* BaV2P2 (space group I4/mmm, tetragonal): DFT-r2SCAN nearest neighbours (V–P) 2.41 Å, nearest neighbours (Ba–P) 3.36 Å
* PdCu5Zn4 (space group C2/m, monoclinic): DFT-r2SCAN nearest neighbours (Cu–Zn) 2.53 Å, nearest neighbours (Cu–Cu) 2.60 Å, nearest neighbours (Pd–Zn) 2.60 Å
* MnNiGa2 (space group P4/mmm, tetragonal): DFT-r2SCAN nearest neighbours (Ni–Ga) 2.50 Å, nearest neighbours (Mn–Ga) 2.67 Å
* C24H24CuN6O8S2 (space group P-1, triclinic): r2SCAN+rVV10 nearest neighbours (N–Cu) 2.04 Å
* Cu2Zn5 (space group C2/c, monoclinic): DFT-r2SCAN nearest neighbours (Cu–Zn) 2.56 Å, nearest neighbours (Zn–Zn) 2.61 Å
* Tl2PbNp3O12 (space group C2/m): r2SCAN+U nearest neighbours (Np–O) 1.83 Å, nearest neighbours (Tl–O) 2.64 Å, nearest neighbours (Pb–O) 2.80 Å
* Li3Mg2RuO6 (space group C2/m): DFT-r2SCAN nearest neighbours (Ru–O) 1.96 Å, nearest neighbours (Mg–O) 2.07 Å, nearest neighbours (Li–O) 2.09 Å
* FeNiB (space group Pnma, orthorhombic): DFT-r2SCAN nearest neighbours (Ni–B) 2.04 Å, nearest neighbours (Fe–B) 2.25 Å
* Ba6PtAgAu2 (space group R3, rhombohedral): DFT-r2SCAN nearest neighbours (Ba–Pt) 3.15 Å, nearest neighbours (Ba–Au) 3.30 Å, nearest neighbours (Ba–Ag) 3.40 Å
* Rb2AlBr5 (space group I4mm, tetragonal): r2SCAN+rVV10 nearest neighbours (Al–Br) 2.32 Å, nearest neighbours (Rb–Br) 3.60 Å
* LaCu6Ge2 (space group P4/mmm, tetragonal): DFT-r2SCAN nearest neighbours (Cu–Ge) 2.44 Å, nearest neighbours (Cu–Cu) 2.49 Å, nearest neighbours (La–Ge) 3.23 Å
* Ca4PuH10 (space group R-3m, rhombohedral): DFT-r2SCAN nearest neighbours (Pu–H) 2.30 Å, nearest neighbours (Ca–H) 2.33 Å
* Rb3LiCu2Br8 (space group P-3m1): r2SCAN+rVV10 nearest neighbours (Cu–Br) 2.31 Å, nearest neighbours (Li–Br) 2.68 Å, nearest neighbours (Rb–Br) 3.28 Å
* Sc6GaP2S3 (space group C2/m, monoclinic): DFT-r2SCAN nearest neighbours (Sc–P) 2.60 Å, nearest neighbours (Sc–S) 2.61 Å, nearest neighbours (Sc–Ga) 2.67 Å
* Pd2PTe2 (space group P6_3/mmc, hexagonal): r2SCAN+rVV10 nearest neighbours (Pd–P) 2.60 Å, nearest neighbours (Pd–Te) 2.66 Å
* Cs4AmO4 (space group C2/m, monoclinic): DFT-r2SCAN nearest neighbours (Am–O) 2.16 Å, nearest neighbours (Cs–O) 2.74 Å
* NbCrGe (space group Pnma): DFT-r2SCAN nearest neighbours (Cr–Ge) 2.49 Å, nearest neighbours (Nb–Ge) 2.66 Å
* C12H9Cl2CuN3S (space group Cc): r2SCAN+rVV10 nearest neighbours (H–Cl) 2.22 Å, nearest neighbours (Cu–Cl) 2.23 Å
* NiRuGe4 (space group I4/mcm, tetragonal): DFT-r2SCAN nearest neighbours (Ge–Ge) 2.53 Å, nearest neighbours (Ru–Ge) 2.57 Å, nearest neighbours (Ni–Ge) 2.59 Å
* La3RuIn (space group P6_3/mmc, hexagonal): DFT-r2SCAN nearest neighbours (La–Ru) 2.80 Å, nearest neighbours (La–In) 3.61 Å
* BaSb2Se4 (space group P2_1/c, monoclinic): r2SCAN+rVV10 nearest neighbours (Sb–Se) 2.56 Å, nearest neighbours (Ba–Se) 3.28 Å
* RbTlGeS3 (space group C2/m, monoclinic): r2SCAN+rVV10 nearest neighbours (Ge–S) 2.16 Å, nearest neighbours (Tl–S) 2.96 Å, nearest neighbours (Rb–S) 3.34 Å
* CuInS2 (space group R3m, rhombohedral): DFT-r2SCAN nearest neighbours (Cu–S) 2.30 Å, nearest neighbours (In–S) 2.40 Å
* HfCoRu2B (space group P4/mmm, tetragonal): DFT-r2SCAN nearest neighbours (Co–B) 1.92 Å, nearest neighbours (Ru–B) 2.06 Å, nearest neighbours (Hf–Ru) 2.82 Å
* Ca2MnNpO6 (space group R-3, rhombohedral): r2SCAN+U nearest neighbours (Np–O) 2.08 Å, nearest neighbours (Mn–O) 2.12 Å, nearest neighbours (Ca–O) 2.32 Å
* KCrP4O12 (space group C2/m, monoclinic): r2SCAN+U nearest neighbours (P–O) 1.47 Å, nearest neighbours (Cr–O) 1.96 Å, nearest neighbours (K–O) 2.75 Å
* K2Au2ThTe4 (space group C2/m, monoclinic): r2SCAN+rVV10 nearest neighbours (Au–Te) 2.71 Å, nearest neighbours (Th–Te) 3.17 Å, nearest neighbours (K–Te) 3.46 Å
* Na3Tl5I8 (space group R-3m, rhombohedral): r2SCAN+rVV10 nearest neighbours (Na–I) 3.26 Å, nearest neighbours (Tl–I) 3.39 Å
* BaAgHgF6 (space group P1, triclinic): DFT-r2SCAN nearest neighbours (Ag–F) 2.07 Å, nearest neighbours (Hg–F) 2.14 Å, nearest neighbours (Ba–F) 2.58 Å
* Zr2In3 (space group Fdd2, orthorhombic): DFT-r2SCAN nearest neighbours (Zr–In) 2.97 Å, nearest neighbours (In–In) 3.01 Å
* Th4PaO10 (space group I4/m): DFT-r2SCAN nearest neighbours (Pa–O) 2.40 Å, nearest neighbours (Th–O) 2.42 Å
* CoPd3Pt4 (space group I4/mmm, tetragonal): DFT-r2SCAN nearest neighbours (Co–Pt) 2.72 Å, nearest neighbours (Pd–Pt) 2.72 Å, nearest neighbours (Pd–Pd) 2.74 Å